First-principles data

harmonic transition-state theory on r2SCAN+rVV10//rev-vdW-DF2 run on the reaction Ru(MeCp)2* → Ru(MeCp)* + (MeCp)* on Ru(0001) (remark: the same calculation in rev-vdW-DF2 missed its lab check on barriers; the saddle is mainly another motion than the bond's breaking) finished: log10 of the forward rate constant in s⁻¹ (200 °C) = 0.3, log10 of the forward rate constant in s⁻¹ (300 °C) = 2.6, log10 of the forward rate constant in s⁻¹ (400 °C) = 4.1, log10 of the backward rate constant in s⁻¹ (300 °C, per site at unit coverages) = -19.3, log10 of the reaction probability per collision from the gas (300 °C) = -0.5
rev-vdW-DF2 run on surface reaction Al(CH3)2* + TaCl5* ⟶ Al(CH3)2Cl* + TaCl4* on the Al-terminated Al3Ta(110) slab finished: Ta-Cl distance in the transition state (breaking bond) = 3.09 Å, Al-Cl distance in the transition state (forming bond) = 2.97 Å, magnitude of the transition state's imaginary frequency (rigid slab) = 55 cm-1, net Bader charge on the adsorbate in the transition state = -2.05 e, zero-point correction to the forward barrier = -0.01 eV
r2SCAN+rVV10 run on HfO2 in the tetragonal P42/nmc structure with Sc replacing 6.25% of the cations, charge-balanced by vacancies on 1.56% of the O sites, εxx = εyy = -1% referred to the polar phase's (111) plane, this phase's own lowest-energy orientation, one SQS realization, Hf30Sc2O63 (remark: the tetragonal cell is distorted, and is tetragonal only on average) finished: mean Born effective charge of Sc = 3.93 e, mean Born effective charge of Hf = 5.19 e, mean Born effective charge of O = -2.60 e
r²SCAN run on niobium, diffusion of Nb-site Co via Nb vacancies, path: the lowest for long-range travel (remark: an unconfirmed saddle; the same calculation in PBEsol missed its lab check) finished: migration volume (positive if pressure raises the barrier) = 2.6 Å³, slope of the migration barrier with tensile biaxial strain in the (110) plane (minimum over orientations) = -69 meV/%, slope of the migration barrier with tensile biaxial strain in the (110) plane (maximum over orientations) = 42 meV/%, slope of the migration barrier with tensile strain under uniaxial stress along [100] = -9 meV/%
LAK on r2SCAN+rVV10 geometries run on Re-substituted 2H-MoSe2 (P63/mmc, 12.5% of the Mo sublattice, 2.0×10²¹ dopants/cm³), bulk layered host at its undoped r2SCAN+rVV10 lattice constants, regularly spaced neutral dopants, without spin-orbit effects (remark: the same calculation in HSE06 missed its lab check) finished: optical effective mass (undoped host with as many electrons in rigid bands) = 0.791 m_e, unscreened plasma energy (undoped host with as many electrons in rigid bands) = 1.88 eV
rev-vdW-DF2//r2SCAN+rVV10 run on a-Al2O3 with an OH site density of 7.2 sites/nm², reaction [C2H5O]* + Ru(tmm)(CO)3 → [C2H5O]Ru(tmm)(CO)2* + CO (Ru(tmm)(CO)3 = tricarbonyl(trimethylenemethane)ruthenium) at a full inhibitor layer of ethanol (bound by EtOH + OH* → C2H5O* + H2O; 5.4 per nm²), 1.11 nm² supercell (remark: not checked against measurements; one patch of a glass that a learned potential made; the slab has a lower form) finished: transition-state energy (relative to the separated reactants) = 1.72 eV, activation barrier (from the adsorbed state) = 2.19 eV, reaction energy (from the separated reactants to the adsorbed products) = 1.68 eV, reaction energy (from the separated reactants to the separated products) = 1.69 eV
PBEsol (partly with r2SCAN force constants) + T-matrix and Boltzmann transport run on 3C-silicon carbide in F-43m, Fe on the Si site, N_defect = 1E+20 cm-3, zero defect charge (remark: the same calculation in r2SCAN missed its lab check; from a small supercell, whose images affect the defect strongly) finished: mean phonon-defect scattering rate from the force-constant change alone (2 THz) = 0.044 ns⁻¹, mean phonon-defect scattering rate from the force-constant change alone (3 THz) = 0.25 ns⁻¹, mean phonon-defect scattering rate from the force-constant change alone (4 THz) = 0.88 ns⁻¹, mean phonon-defect scattering rate from the force-constant change alone (6 THz) = 4.9 ns⁻¹, mean phonon-defect scattering rate from the force-constant change alone (8 THz) = 32 ns⁻¹, mean phonon-defect scattering rate from the force-constant change alone (12 THz) = 39 ns⁻¹
r2SCAN on r2SCAN+rVV10 geometries run on TiN(111), with a full layer of O in the places of the next N, and H on one O in three, reacted O2 (turned into HO2 (with H from the slab, on Ti)), coverage 1.08 per nm² (remark: an idealized termination; other products may be lower) finished: work function with the adsorbate = 3.84 eV